DFT results

r2SCAN+rVV10 on r2SCAN geometries predicts that one impact of a neutral 25 eV Ar atom on TMS-capped α-cristobalite SiO<sub>2</sub>(101) with 2.4 nm⁻² OSi(CH3)3 and 2.4 nm⁻² OH (incident along the normal, on a line that passes 1.79 Å from H 0.4 Å above the top and 1.19 Å from H 0.1 Å below the top, slab at 0 K, at the moment of the greatest force on the projectile) (remark: not checked against measurements; one trajectory, not a mean) has a potential energy (relative to the slab at rest and the projectile far away) of 13.65 eV.
hybrid DFT (HSE06) predicts that diffusion of interstitial Be in zinc blende GaP (F-43m) (path: the lowest for long-range travel, charge +2) (remark: not checked against measurements) has a lowest principal value of the saddle's elastic dipole less the ground state's orientation average (positive if it expands the crystal) of -2.4 eV, a middle principal value of the saddle's elastic dipole less the ground state's orientation average (positive if it expands the crystal) of -2.3 eV and a highest principal value of the saddle's elastic dipole less the ground state's orientation average (positive if it expands the crystal) of 3.0 eV.
hybrid DFT (HSE06) predicts that the F–F complex (F<sub>O</sub>–F<sub>O</sub>) in sinoite (Si<sub>2</sub>N<sub>2</sub>O) (charge -1, spin 1/2, about Cs symmetry, nucleus: F with 2 Si at 1.91 to 1.92 Å, part of the defect, 1.91 Å from the atom with the most spin) (remark: this charge is never the stable one; in a test radical the isotropic part was over 25% off the all-electron value) has a principal ¹⁹F hyperfine value (smallest in size) of 323 MHz, a principal ¹⁹F hyperfine value (middle in size) of 323 MHz, a principal ¹⁹F hyperfine value (largest in size) of 757 MHz and a core-polarization part of the isotropic ¹⁹F hyperfine coupling of -93.4 MHz.
DD-r2SCAN gives diffusion of interstitial Ta in θ-Al<sub>2</sub>O<sub>3</sub> (C2/m) (path: the lowest for long-range travel along one line, charge +2) (remark: a rival form or path lies close; the supercell may bias an open shell's anisotropy; not checked against measurements) a lowest principal value of the saddle's elastic dipole less the ground state's orientation average (positive if it expands the crystal) of -5.1 eV, a middle principal value of the saddle's elastic dipole less the ground state's orientation average (positive if it expands the crystal) of -0.1 eV and a highest principal value of the saddle's elastic dipole less the ground state's orientation average (positive if it expands the crystal) of 4.4 eV.
hybrid DFT (HSE06) gives the Ga–Y complex (Ga<sub>Hf</sub>–Y<sub>Hf</sub>) in HfZrO<sub>4</sub> (Pc) (polar orthorhombic phase, Hf and Zr in alternate (001) planes, charge -1, spin 1/2, about C1 symmetry, nucleus: Ga with 6 O at 1.95 to 2.10 Å, part of the defect, 1.95 Å from the atom with the most spin) (remark: a lower, rearranged state exists; the sign means little, as η is near 1) a quadrupole coupling eQVzz/h of ⁶⁹Ga of -13.6 MHz and a field-gradient asymmetry η of 0.95.
hybrid DFT (HSE06) gives a Tc atom occupying a Ti lattice site (Tc<sub>Ti</sub>) in rutile (TiO<sub>2</sub>) (net spin 2 μB at charge -1 and 3 μB at charge -2) (remark: depends on the cell's size; the host also self-traps holes; such energies were too low in their lab check) a vertical emission energy if radiative (hole capture at charge -2) of 2.16 eV.
DD-r2SCAN gives a K atom occupying a Ga lattice site (K<sub>Ga</sub>) in beta-Ga<sub>2</sub>O<sub>3</sub> (C2/m) (on the Ga site with 6 O neighbours at a mean 2.00 Å, net spin 0 μB at charge 0 and 1 μB at charge -1) (remark: a lower electronic state was found; one charge is never the lowest (negative U); one vibration describes it poorly; such values missed their lab check) a Huang Rhys factor (charge 0, from the geometry of charge -1) of 38, an effective phonon energy (charge 0, along the 0/-1 configuration coordinate) of 79 meV and an effective phonon energy (charge -1, along the 0/-1 configuration coordinate) of 36 meV.
ωB97M-V//ωB97X-D3(BJ) gives gaseous MgH(NiPr2) (name: (diisopropylamido)hydridomagnesium) a N 2p share of the orbital emptied by vertical ionization of 77 %, a H 1s share of the orbital emptied by vertical ionization of 10 %, a C 2p share of the orbital emptied by vertical ionization of 8 % and a root-mean-square radius of the orbital emptied by vertical ionization of 1.5 Å.